Calculated properties

ZnSnSbP in Cc was studied in r²SCAN+rVV10, where its density equals 5.31 g/cm3, its energy relative to competing phases equals 24 meV per atom and its cohesion energy equals 3.02 eV/atom. Within r²SCAN, stibiocolumbite (NbSbO<sub>4</sub>) is found to have a density of 5.66 g/cm3, an energy relative to competing phases of -32 meV per atom and a cohesion energy of 5.69 eV/atom. When it is measured, the density is 5.68 g/cm³ (stibiocolumbite, calculated from unit cell, X-ray). Mg<sub>2</sub>IrAg in P6<sub>3</sub>/mmc was studied in r²SCAN, where its density equals 8.25 g/cm3, its energy relative to competing phases equals 393 meV per atom, its cohesion energy equals 3.27 eV/atom and its DOS at the Fermi level equals 0.31 per eV per atom. barium metavanadate in C2 was studied in r²SCAN+U, where its density equals 3.17 g/cm3 and its energy relative to competing phases equals 53 meV per atom.